DFT results

trigonal CaNi2As2 in P-3m1 was studied in r2SCAN+SOC, where its density of states within about 0.2 eV of the Fermi level equals 0.584 states/eV per atom.
rhombohedral In3Te4 in R-3m (-0.75% uniaxial strain parallel to [1-100]) was studied in HSE06+D3(BJ), where its density of states within about 0.2 eV of the Fermi level equals 0.175 states/eV per atom, its energy relative to the unstrained cell equals 0.339 meV/atom and its uniaxial stress, positive in tension equals -0.494 GPa.
Within SCAN, orthorhombic Sn2GeSi in Pmm2 (-1.5% uniaxial strain parallel to [010]) is found to have a density of states within about 0.2 eV of the Fermi level of 0.047 states/eV per atom.
Within GGA-PBEsol, tetragonal Au2In2BiSb in P-4m2 is found to have a density of states within about 0.2 eV of the Fermi level of 0.361 states/eV per atom.
Ir5Pt3 in P4/mmm was studied in r2SCAN+rVV10, where its density of states within about 0.2 eV of the Fermi level equals 1.198 states/eV per atom.
Ti4ZnCoN2 in Amm2 (+1.2% biaxial strain in the (010) plane) was studied in DFT-LDA, where its density of states within about 0.2 eV of the Fermi level equals 0.630 states/eV per atom.
Within HSE, LaPtSi in I41md (-1.5% biaxial strain in the (001) plane, other dimensions held) is found to have a density of states within about 0.2 eV of the Fermi level of 0.463 states/eV per atom, an energy relative to the unstrained cell of 7.675 meV/atom and a mean in-plane stress, positive in tension of -3.877 GPa.
orthorhombic Fe2Pt in Cmmm (lattice parameters set to Fe2Co values) was studied in GGA-PBEsol, where its density of states within about 0.2 eV of the Fermi level equals 1.186 states/eV per atom, its spin polarisation near the Fermi level equals -21.68 % and its largest spin moment on one atom equals 2.412 μB.
orthorhombic Ta2Ni2Sn in Cmmm (lattice parameters set to Zr2Ni2Sn values) was studied in r²SCAN, where its density of states within about 0.2 eV of the Fermi level equals 0.965 states/eV per atom.
TaAu3 in Pmmn was studied in r²SCAN, where its density of states within about 0.2 eV of the Fermi level equals 0.314 states/eV per atom.
Within r²SCAN, rhombohedral Ba2NiGe in R3m (lattice parameters set to Ba2PdGe values) is found to have a density of states within about 0.2 eV of the Fermi level of 0.903 states/eV per atom, a mean Fermi velocity of 2.351 10⁵ m/s, a Drude plasma energy (mean over directions) of 1.973 eV, a Drude plasma energy (in the basal plane) of 2.329 eV, a Drude plasma energy (along c) of 0.907 eV and a resistivity times mean free path, ρλ (mean over directions) of 49.39 10⁻¹⁶ Ω m².
Within GGA-PBEsol, hexagonal Mg5Li in P-62m (lattice parameters set to Mg5Zn values) is found to have a density of states within about 0.2 eV of the Fermi level of 0.325 states/eV per atom, a Drude plasma energy (mean over directions) of 6.176 eV, a Drude plasma energy (in the basal plane) of 6.003 eV, a Drude plasma energy (along c) of 6.510 eV, a resistivity times mean free path, ρλ (mean over directions) of 12.53 10⁻¹⁶ Ω m² and a resistivity times mean free path, ρλ (in the basal plane) of 13.21 10⁻¹⁶ Ω m².
hexagonal La2InN in P63/mmc was studied in DFT-LDA, where its density of states within about 0.2 eV of the Fermi level equals 1.081 states/eV per atom.
Within r²SCAN, tetragonal Sr2YLaIr in P4/mmm is found to have a density of states within about 0.2 eV of the Fermi level of 0.962 states/eV per atom, a Drude plasma energy (mean over directions) of 2.547 eV, a Drude plasma energy (in the basal plane) of 2.575 eV, a Drude plasma energy (along c) of 2.490 eV, a resistivity times mean free path, ρλ (mean over directions) of 29.74 10⁻¹⁶ Ω m² and a resistivity times mean free path, ρλ (in the basal plane) of 29.57 10⁻¹⁶ Ω m².
Within HSE, tetragonal BaZrPt in P4/nmm is found to have a density of states within about 0.2 eV of the Fermi level of 0.813 states/eV per atom, a shear modulus (Hill average) of 21.23 GPa, a Young's modulus (Hill average) of 55.55 GPa, an elastic constant C11 of 107.2 GPa, an elastic constant C12 of 41.85 GPa and an elastic constant C13 of 29.65 GPa.
trigonal Co2AlSi2 in P-3m1 was studied in DFT-LDA, where its density of states within about 0.2 eV of the Fermi level equals 0.282 states/eV per atom.